DFT results

Calculations on Si2Ge3C [P3m1] with HSE06 yield an electronic density of states near the Fermi level (within about 0.2 eV) of 0.059 states/eV per atom.